Simulation summary

At the r²SCAN+rVV10 level, orthorhombic N1 O6 Te1 Y1 (Cmce) shows an exfoliation energy of 20.2 meV/Å², an exfoliation energy of 38 meV/atom and a layer ionisation energy of 7.03 eV.

According to r²SCAN+rVV10, tetragonal Br2 Ce1 Gd1 O2 (P4mm) has an exfoliation energy of 20.5 meV/Å², an exfoliation energy of 54 meV/atom, a layer thickness between outermost nuclei of 5.65 Å, a layer spacing in the crystal of 7.71 Å and a shortest contact between layers of 3.62 Å.

According to r²SCAN+rVV10, FeTa2S6 (Cm) has an exfoliation energy of 22.0 meV/Å², an exfoliation energy of 66 meV/atom and a layer ionisation energy of 6.17 eV.

According to r²SCAN+rVV10, rhombohedral scandium bromide (R$\bar{3}$) has an exfoliation energy of 11.9 meV/Å², an exfoliation energy of 57 meV/atom, a layer ionisation energy of 7.59 eV and a layer electron affinity of 4.14 eV.

At the r²SCAN+rVV10 level, monoclinic Cr1 Te5 (P2/m) shows an exfoliation energy of 23.4 meV/Å², an exfoliation energy of 116 meV/atom, an exfoliation energy without relaxing the layer of 28.9 meV/Å², a layer states at Fermi level of 0.38 per eV per atom and a layer work function of 5.27 eV.

At the r²SCAN+rVV10 level, orthorhombic Br1 Cl1 Zn1 (Cmc2$_{1}$) shows an exfoliation energy of 11.8 meV/Å², an exfoliation energy of 45 meV/atom, a layer ionisation energy of 7.66 eV, a layer electron affinity of 3.04 eV and a layer thickness between outermost nuclei of 4.80 Å.

According to r²SCAN+rVV10, monoclinic Ni1 Pd1 Se4 (P2/m) has an exfoliation energy of 29.7 meV/Å², an exfoliation energy of 115 meV/atom, a layer ionisation energy of 5.41 eV and a layer electron affinity of 5.05 eV.

At the r²SCAN+rVV10 level, monoclinic I2 Se2 Zr1 (C2/m) shows an exfoliation energy of 13.0 meV/Å², an exfoliation energy of 60 meV/atom and a layer ionisation energy of 6.08 eV.

At the r²SCAN+rVV10 level, Ba2SeI2 (R-3m) shows an exfoliation energy of 9.8 meV/Å², an exfoliation energy of 40 meV/atom and a layer ionisation energy of 7.07 eV.

According to r²SCAN+rVV10, monoclinic Al2 Te5 (C2/m) has an exfoliation energy of 16.7 meV/Å², an exfoliation energy of 79 meV/atom and a layer ionisation energy of 5.16 eV.

According to r²SCAN+rVV10, BaSbSe2F (P-1) has an exfoliation energy of 20.8 meV/Å², an exfoliation energy of 41 meV/atom and a layer ionisation energy of 5.76 eV.

At the r²SCAN+rVV10 level, rhombohedral nickel phosphorus trisulfide (R$\bar{3}$) shows an exfoliation energy of 17.9 meV/Å², an exfoliation energy of 52 meV/atom, an exfoliation energy from a better stacking of 18.3 meV/Å² and a layer ionisation energy of 6.28 eV.